Computed values

With SCAN, we obtain for the (10-10) surface plane of wurtzite AlAs (13.9 Å film) an ionization energy of 5.59 eV. Measurements on AlAs (F-43m) find an ionisation energy of 6 eV.
With PBE, we obtain for the (001) surface plane of CrB-type SiSr (12.2 Å film) (remark: doubtful) a DOS near EF (about ±0.2 eV) of 0.239 states/eV per atom.
With optB88-vdW, we obtain for the (010) surface plane of AlBN2 (Cm) (6.7 Å film) an ionization energy of 4.98 eV.
Calculations on a sheet of HfZrS4 (C2/m) (2 layers) with HSE06@PBE yield an ionization energy of 6.95 eV.
Calculations on a neutral Bi-site vacancy (V_Bi) (3-fold site) in Bi2FeLaO6 (R3) (30-atom cell) with PBEsol yield an average displacement of first-nearest-neighbor atoms away from the defect site of 0.300 Å and a maximum atomic displacement in the host lattice of 0.527 Å.
With PBE, we obtain for a neutral Ge-site vacancy (V_Ge) (next to 3 Ge and 1 Si) in Ge3Si11 (R3m) (42-atom cell, Ge-rich) (remark: doubtful: it includes the strain energy of another functional's geometry) a formation energy E_f of 1.49 eV.
With PBE+rVV10L, we obtain for AlAs5In4NSc (P3m1) (remark: doubtful: it includes the strain energy of another functional's geometry) a ΔEf of -0.23 eV atom⁻¹.
Calculations on the (001) surface plane of HfPdSi (Pnma) (7.5 Å film) with r2SCAN yield a mean nearest-neighbour distance of 2.555 Å, a geometric slab thickness excluding atomic radii of 6.098 Å and a shortest interatomic distance of 2.462 Å.
Calculations on a neutral O interstitial in theta-Al2O3 (C2/m) (30-atom cell, Al-rich) with revPBE+D3 (remark: doubtful: it includes the strain energy of another functional's geometry) yield a formation energy E_f of 7.31 eV.
With PBEsol, we obtain for Mn2P (P-62m) a magnetization M of 1.13 μB/atom.
Calculations on the (010) surface plane of FeB-type SiTi (7.3 Å film) with r2SCAN yield an E_vac − EF of 3.95 eV.
Calculations on Pb substituting for Ag in hexagonal Ag2O (P-3m1) (1 in 18) with r²SCAN+D3(BJ) yield a DOS near EF (about ±0.4 eV) of 0.443 states/eV per atom.
Calculations on the (0001) surface of α-quartz SiO2 (P3121) (9.2 Å film) with HSE06@PBE yield a calculated band gap of 5.50 eV. When bulk SiO2 (hexagonal, P3121) is measured, the band gap is 8.9 eV (direct).
Calculations on GeMoSi (Pmn21) with r2SCAN yield a DOS near EF (about ±0.4 eV) of 0.109 states/eV per atom.
Calculations on PtZnO2 (P4/nmm) with rev-vdW-DF2 (remark: doubtful) yield a conduction-band effective mass of 0.20 mₑ.
With PBE+D3(BJ), we obtain for a nanosheet of ordered MoS1.5Se0.5 (Cm) (1 layer) (remark: doubtful) an ionization energy of 5.96 eV.